formula; space group; case; theory; remark; result
the gas-phase reaction PMe2I → PMe2 + I; -; -; ωB97M-V//PBE0-D3(BJ); -; "bond dissociation enthalpy at 298 K 221.5 kJ/mol; Gibbs energy of reaction at 298 K and 1 bar 182 kJ/mol; Gibbs energy of reaction at 500 K and 1 bar 156 kJ/mol; Gibbs energy of reaction at 700 K and 1 bar 130 kJ/mol"
β-Si3N4; -; Ir dopant on a Si site, overall spin moment 2 μB when the defect charge is -1, 1 μB when it is -2; HSE06 hybrid DFT; "the spin is unsure; such energies were too low in their lab check"; "vertical emission energy if radiative (electron capture at charge -1) 0.99 eV; vertical photoionization energy (electron release from charge -2) 2.65 eV; vertical emission energy if radiative (hole capture at charge -2) 3.12 eV; vertical photoionization energy (hole release from charge -1) 4.78 eV"
a-In–Ga–Zn–O with cation ratio In:Ga:Zn = 1:1:2; -; O atom (neighbours Ga at 1.86 Å (which has 4 O), Zn at 2.06 Å (4 O), In at 2.12 Å (6 O), In at 2.23 Å (6 O)), pristine, quenched model 5; LAK ΔSCF on r²SCAN geometries; "not checked against measurements; a learned potential made the glass"; core-level O 1s binding-energy shift (relative to its element's mean in the defect-free film) 0.45 eV
the gas-phase reaction SiCl3OC(CH3)(CHC(CH3)(O)) → SiCl3OC(CH3)(CHCO) + CH3; -; -; a collision-limit estimate on ωB97M-V//PBE0-D3(BJ) with Lindemann falloff; not checked against measurements; log10 of an upper bound on the rate constant in s⁻¹ (300 °C, in 100 Pa of N2) -14.5
a-SiO2 functionalized with OH at 4.1 groups/nm²; -; "C atom (in a molecule with no bond to the surface; bonded to 2 H, C and P) of intact adsorbed BuPO3H2, coverage = 0.69/nm2"; PBEsol ΔSCF on r²SCAN+rVV10 geometries; "not checked against measurements; one small patch, and a learned potential made the glass; the surface is metastable, as it has a lower form"; core-level C 1s binding-energy shift (relative to C bonded to 2 H, C and P in gaseous BuPO3H2) -0.46 eV
Si-O cleavage in SiF3-OPO(OH)2 (cluster model of PSG, etchant: HF2⁻, solvent: water); -; 3 additional explicit water molecules, 1 M etchant, associative mechanism; ωB97M-V/C-PCM//B3LYP-D4; this method missed its lab check; "Gibbs energy barrier at 25 °C (largest rise from the reactants or any minimum reached first) 34.7 kJ/mol; log10 of the Eyring rate per bond in s⁻¹ (25 °C, 1 mol/L of etchant) 6.7"
a-In–Ga–Zn–O with cation ratio In:Ga:Zn = 2:2:1; -; Zn atom (bonded to 4 O at 1.95 to 2.02 Å), pristine, quenched model 7; r2SCAN meta-GGA; "such values missed their lab check; a learned potential made the glass"; "quadrupole coupling C_Q of ⁶⁷Zn -11.2 MHz; field-gradient asymmetry η 0.78"
gas-phase electron-impact dissociative ionization SiF(NCO) + e⁻ → NCO⁺ + SiF + 2e⁻; -; -; ωB97M-V//ωB97X-D3(BJ); not checked against measurements; thermochemical threshold energy at 0 K 16.64 eV
gaseous GaMe2(OH)⁺; -; doublet, cation of: hydroxodimethylgallium; ωB97X-D3(BJ); -; zero-point energy 2.264 eV
CH3CH2CH3 adsorbed on Mo(111); -; -; rev-vdW-DF2; -; "shortest bond from adsorbate C to surface Mo 2.69 Å; C-C bond length within the adsorbate 1.52 Å"
gaseous NHBr⁻; -; triplet, in loosely held pieces, anion of: bromohydridonitrogen; PBE0-D3(BJ)//ωB97X-D3(BJ); -; electronic energy of the singlet relative to the triplet 0.22 eV
gas-phase dissociative ionization e⁻ + Cr(acac) → Cr + acac⁺ (rearranged) + 2 e⁻; -; acac: acetylacetonato; ωB97M-V//ωB97X-D3(BJ); not checked against measurements; thermochemical threshold energy at 0 K 11.77 eV
gaseous CClI3; -; name: chlorotriiodomethane; PBE0-D3(BJ)//ωB97X-D3(BJ); -; vertical ionization energy 8.82 eV
isolated neutral Pd–Au diatomic system; -; zero of energy at infinitely separated atoms, lowest electronic state obtained; scalar-relativistic LDA; not checked against measurements; "interaction energy (1.5 Å apart) 28.11 eV; interaction energy (1.6 Å apart) 16.78 eV; interaction energy (1.8 Å apart) 4.591 eV; interaction energy (2 Å apart) -0.359 eV; interaction energy (2.2 Å apart) -2.101 eV; interaction energy (2.4 Å apart) -2.474 eV"
amorphous In-Zn oxide (In:Zn = 5:1); -; "In atom (bonded to 5 O; to 6 O without the defect; 2.25 Å from the defect) at an O vacancy (charge +2; the missing O was bonded to 3 In; nearest metals In at 2.0 Å, In at 2.3 Å, In at 2.7 Å, In at 3.2 Å and In at 3.3 Å)"; HSE06 on r²SCAN geometries; "such values missed their lab check, which had only other elements; a learned potential made the glass"; quadrupole coupling C_Q of ¹¹⁵In -145 MHz
(0001) surface of ruthenium carrying 6.0 Cl per nm² on the terrace; -; etch step *RuOCl + *Cl → RuOCl2(g) (the Ru is an adatom, and takes Cl from the terrace), A = 1.01 nm² per surface cell; r²SCAN+rVV10; "not checked against measurements; the open-shell product is less sure"; "reaction energy (to the separated products) 4.29 eV; desorption energy of the gaseous product 4.29 eV"
gas-phase reaction S(NMe2)2 → S(NMe2) + NMe2; -; -; a collision-limit estimate on CCSD(T)//PBE0-D3(BJ); not checked against measurements; "log10 of an upper bound on the high-pressure rate constant in s⁻¹ (200 °C) -2.4; log10 of an upper bound on the high-pressure rate constant in s⁻¹ (300 °C) 1.5; log10 of an upper bound on the high-pressure rate constant in s⁻¹ (400 °C) 4.2"
HN(CH3)2 adsorbed on Rh(111); -; -; detailed balance with unit sticking on rev-vdW-DF2; this method missed its lab check on binding energies; "log10 of the desorption rate constant in s⁻¹ (200 °C) 3.0; log10 of the desorption rate constant in s⁻¹ (300 °C) 5.4; log10 of the desorption rate constant in s⁻¹ (400 °C) 7.1"
alpha-Al2O3; R-3c, no. 167; Ge dopant on an Al site paired with a H interstitial defect, charge 0, atom: Ge with 1 H at 1.48 Å and 6 O at 2.02 to 2.04 Å, part of the defect; PBEsol ΔSCF on r²SCAN geometries; such values missed their lab check; core-level Ge 2p binding-energy shift (relative to Ge on Al's site at charge +1) -1.22 eV
InGaZnO4 in a low-density amorphous state at 5.53 g/cm³; -; O atom (neighbours Ga at 1.82 Å (which has 4 O), Ga at 1.89 Å (5 O), Zn at 2.01 Å (5 O)), pristine, quenched model 6; HSE06 ΔSCF on r²SCAN geometries; "not checked against measurements; a learned potential made the glass"; core-level O 1s binding-energy shift (relative to its element's mean in the defect-free film) -0.28 eV
amorphous Ru50Ta50 with one Ru atom replaced by In; -; avg. over sites; r2SCAN meta-GGA; "not checked against measurements; a learned potential made the glass; only 1 site gave a value; sites were chosen for an easy hop of the host's atom"; "binding energy to a neighbouring Ru vacancy (positive if they attract) 0.26 eV; barrier to hop into a neighbouring Ru vacancy 0.64 eV"
InP(100)-(2×2), ending in P dimers with one H each; -; etch step *PH + HF(g) → F (on 2 In) + *PH-H (HF splitting its H-F bond), A = 1.39 nm² per surface cell; r²SCAN+rVV10; -; "P-H distance at the transition state (a bond that the reaction forms) 1.87 Å; F-H distance at the transition state (a bond that the reaction breaks) 1.03 Å; lower bound on the transition state's imaginary frequency 42 cm-1"
diamond cubic Si; Fd-3m, no. 227; F interstitial defect, charge -1, atom: F with 10 Si at 2.31 to 2.77 Å, part of the defect; HSE06 ΔSCF on r²SCAN geometries; "such values missed their lab check, which had only other elements; one k-point can split like atoms by about 0.3 eV"; core-level F 1s binding-energy shift (relative to interstitial F at charge +1) -5.57 eV
hydroxyl-covered hexagonal La2O3(0001) bearing 10.0 OH groups per square nanometer; -; "surface O atom (bonded to H and 3 La; 0.2 Å below the adsorbate-free surface's top heavy atom) beside the adsorbed product of the step O-H* + MoO2Cl2 → O-MoO2Cl* + HCl, coverage = 0.83/nm2"; PBEsol ΔSCF on r²SCAN+rVV10 geometries; "its lab check passed, but had no case like this; one of several forms of this termination; the surface is metastable, as it has a lower form; the substrate's O line converged slowly; the product may have lower forms; a little less sure, as it converged slowly"; core-level O 1s binding-energy shift (relative to the substrate's own line) 2.02 eV
solid Ru(C5Me5)(CO)2Cl; -; crystal of discrete molecules packed in P21/c, 4 f.u. in the primitive cell; rev-vdW-DF2; -; "mean Ru-Cl bond length 2.434 Å; mean Ru-C bond length 2.147 Å; shortest intermolecular Cl-H contact 2.66 Å; shortest intermolecular C-H contact 2.76 Å; shortest intermolecular H-H contact 2.27 Å; shortest intermolecular Ru-O contact 4.22 Å"
SiClI⁻ + Br dissociation channel of electron attachment to an isolated SiClBrI molecule; -; -; PBE0-D3(BJ)//ωB97X-D3(BJ); not checked against measurements; thermochemical threshold energy at 0 K 0.79 eV
gas-phase reaction Ru(C2H5)Cp(CO) + SiH3OH → RuH(OSiH3)(C2H5)Cp(CO); -; "second reactant: a molecular model of a lone silanol, in its smallest model; surface modeled: silica"; transition-state theory with Eckart tunneling on ωB97M-V//ωB97X-D3(BJ); not checked against measurements; "log10 of the rate constant in cm³ molecule⁻¹ s⁻¹ (100 °C, high-pressure limit) -26.9; log10 of the rate constant in cm³ molecule⁻¹ s⁻¹ (200 °C, high-pressure limit) -24.4; log10 of the rate constant in cm³ molecule⁻¹ s⁻¹ (300 °C, high-pressure limit) -22.8; log10 of the rate constant in cm³ molecule⁻¹ s⁻¹ (400 °C, high-pressure limit) -21.6"
gas-phase ion-pair formation e⁻ + Hf(NHMe)4 → Hf(NHMe)3⁺ + NHMe⁻ + e⁻; -; -; r²SCAN-D4//ωB97X-D3(BJ); not checked against measurements; thermochemical threshold energy at 0 K 9.22 eV
an O vacancy in amorphous In-Ga-Zn oxide (In:Ga:Zn = 2:1:3); -; 162-atom sample no. 6; DD-PBE0; "a learned potential made the glass; not checked against measurements"; long-range migration barrier from the deepest site (charge +2) 1.31 eV
Al; Fm-3m, no. 225; (111) cleavage with As replacing Al atoms at the fracture plane, Γ_As = 3.63 nm⁻² (1 per 4 primitive 2D cells), cell charge q = 0, cleaved between atomic planes spaced by 2.30 Å; r²SCAN+rVV10 on r²SCAN geometries; not checked against measurements; "change in the rigid work of separation per As atom (from the pure crystal's) -0.55 eV; peak traction (in rigid separation, estimated at r2SCAN's peak opening) 11.2 GPa; relative change in the peak traction (from the pure crystal's, estimated at r2SCAN's peak opening) -19.7 %"
OH-terminated m-HfO2(-111) (terminal OH: 2.3 nm⁻², bridging OH: 2.3 nm⁻²); -; "C atom (in C3H7Cl2Si; bonded to 2 H and 2 C) of reacted Si(nPr)Cl3 (split into C3H7Cl2Si (on Hf and O) and Cl (on Hf)), coverage = 0.76/nm2"; HSE06 ΔSCF on r²SCAN+rVV10 geometries; "its lab check passed, but had no case like this; other products may be lower"; core-level C 1s binding energy (from the vacuum level of the adsorbate-free surface, calibrated to one measured line) 289.56 eV
gaseous Al(vinyl); -; name: vinylaluminium; ωB97M-V//ωB97X-D3(BJ); not checked against measurements; "vertical ionization energy 7.92 eV; adiabatic ionization energy 7.81 eV"